Computed values

## B1 silicon carbide
GGA-PBE results
remark: doubtful: it includes the strain energy of another functional's geometry
relative energy vs. the P3m1 polymorph: 770.7 meV atom⁻¹